r2SCAN+rVV10 shifted to the HSE06 gap predicts that monoclinic Cd3AsBrCl2 (Pm) has an index of refraction at 33° to the a-axis for a wavelength of 589 nm of 2.26, a refractive index at 17° from [001] at a wavelength of 589 nm of 2.40 and a refractive index along the b axis at 589 nm of 2.49.